the (112̄0) CuPt-type In₀.₅Ga₀.₅P surface (8.1 Å thin film) was studied in HSE06@PBE, where its calculated smallest direct gap equals 2.135 eV. As measured, bulk In0.5Ga0.5P (CuPt-ordered, R3m) has a band gap of 1.85 eV (298 K, ordered alloy, smallest gap observed).
Within DFT (LDA), the (11-20) surface of Na6SiTe (space group P-6m2) (8.0 Å film) (remark: doubtful: it includes the strain energy of another functional's geometry) is found to have a surface energy of 0.35 J/m2.
Nitrogen-site carbon (site 2 of 2) in β-tin(IV) nitride (space group P6₃/m, hexagonal) (1/16 substitution) was studied in DFT-PBE, where its net spin moment of the cell equals 1.027 μB and its largest spin moment on one atom equals 0.386 μB.
Within PBE+D3(BJ), a two-dimensional (2D) nanosheet of TiSnSe₄ (space group C2/m, monoclinic) (2 monolayers) is found to have a mean distance to the nearest neighbour of 2.592 Å, a height between the outermost atoms of 9.192 Å and a mean spacing of the layers of 5.988 Å.
Within DFT-PBEsol, hafnium-site niobium (site 1 of 2) in ordered Zr₀.₂₅Hf₀.₇₅O₂ (space group P4̄m2, tetragonal) (1/6 substitution) (remark: doubtful: the moment doesn't fit the electron count, so bands are partly filled on this k-mesh) is found to have a net spin moment of the cell of 0.875 μB and a largest spin moment on one atom of 0.388 μB.
Within DFT-PBEsol, MgHfAs₂ (space group I4̄2d, tetragonal) is found to have a bulk modulus of 57 GPa.
Within DFT-r2SCAN, titanium-site tantalum in TiNbC₂ (space group R3̄m, rhombohedral) (1/7 substitution) is found to have a density of states within about 0.4 eV of the Fermi level of 0.311 states/eV per atom.
Rhenium-site technetium in rhenium nitride tetrachloride (space group I4, tetragonal) (1/4 substitution) was studied in rev-vdW-DF2 (remark: doubtful), where its substitution energy equals 0.27 eV.
Within DFT-r2SCAN, silicon-site aluminum in ThCo₂Si₂ (space group I4/mmm, tetragonal) (1/10 substitution) is found to have a density of states within about 0.4 eV of the Fermi level of 0.637 states/eV per atom, a net spin moment of the cell of 5.482 μB and a largest spin moment on one atom of 0.666 μB.
Within DFT-PBE, the (0 0 1) BaSn surface (space group Cmcm, orthorhombic) (9.5 Å thin film) is found to have a density of states within about 0.2 eV of the Fermi level of 0.947 states/eV per atom.
Within DFT-PBEsol, the (101) surface of PtS (space group P42/mmc) (15.3 Å film) (remark: doubtful: it includes the strain energy of another functional's geometry) is found to have a surface energy of 0.95 J/m2.
the (0 0 1) B20 iron monosilicide surface (6.6 Å thin film) was studied in DFT-r2SCAN, where its net magnetic moment equals 0.90 μB/atom.
The (11-20) surface of Al2GaP2As (space group P3m1) (7.9 Å film) was studied in DFT-PBE, where its ionization energy equals 5.46 eV.
cadmium(II) sulfide (space group I4̄m2, tetragonal) (-0.5% biaxial strain in the (001) plane) was studied in DFT (LDA), where its calculated widest gap near the Fermi level equals 0.769 eV and its calculated gap between filled and empty levels equals 0.769 eV. As measured, unstrained CdS (phase not stated) has a band gap of 2.4 eV (bulk crystal).
Within DFT-PBE, Mn2NiO3 (space group P-3m1) is found to have a density of states within about 0.2 eV of the Fermi level of 1.089 states/eV per atom, a spin polarisation near the Fermi level of -31.87 % and a largest spin moment on one atom of 4.098 μB.
Gallium-site germanium in In₂GaTe₂Se (space group P3m1, trigonal) (1/4 substitution) was studied in r2SCAN+rVV10 (remark: doubtful: it includes the strain energy of another functional's geometry), where its substitution energy equals 0.50 eV.
ordered Ta₀.₅Nb₀.₅Ru (space group P4/mmm, tetragonal) was studied in DFT-r2SCAN, where its volume equals 15.9 Å³/atom.
Within vdW-DF-cx, the (1 1 0) YInN₂ surface (space group P4/mmm, tetragonal) (4.8 Å thin film) (remark: doubtful: it includes the strain energy of another functional's geometry) is found to have a surface energy of 1.15 J/m2.
Zirconium-site tantalum (site 1 of 2) in ordered Hf₀.₂₅Zr₀.₇₅O₂ (space group I4̄2m, tetragonal) (1/12 substitution) was studied in DFT-PBEsol, where its substitution energy equals 3.37 eV.
the (1 0 1) LaFe₂Ge₂ surface (space group I4/mmm, tetragonal) (3.8 Å thin film) was studied in DFT-PBE (remark: doubtful), where its density of states within about 0.2 eV of the Fermi level equals 1.260 states/eV per atom.
ZrTa4C5 (space group R-3m) was studied in DFT-PBE, where its density of states within about 0.4 eV of the Fermi level equals 0.277 states/eV per atom.
A neutral missing molybdenum atom (site 4 of 5) in TaWMo₅P₇ (space group P3m1, trigonal) (calculated in a cell of 42 atoms) was studied in DFT-PBE, where its density of states within about 0.4 eV of the Fermi level equals 0.418 states/eV per atom.
Within DFT-PBE, neutral silicon on the germanium site in Si₄GeC₃ (space group P4̄3m, cubic) (32-atom cell, chemical potentials of the pure elements) (remark: doubtful: it includes the strain energy of another functional's geometry) is found to have a formation energy of -0.52 eV.
Hf₄CN₂ (space group I4̄m2, tetragonal) was studied in PET-OMAD-S (machine-learned potential), where its lowest optical phonon at the zone centre (negative if imaginary) equals 129.9 cm⁻¹.